First-principles data

LDA run on tetragonal MnO6Sr2Ti in P4/mmm (remark: not the ground state) finished: V/N = 11 A^3/atom
PBE run on orthorhombic CuMn6Pt5 in Pmmm, -1.6% biaxial strain parallel to (010) finished: density of states N(E) averaged over approximately EF ± 0.4 eV = 0.613 states/eV per atom, near-EF spin polarization = -18.96 %, largest local magnetic moment (spin contribution) = 3.790 μ_B, E_strain = 2.792 meV/atom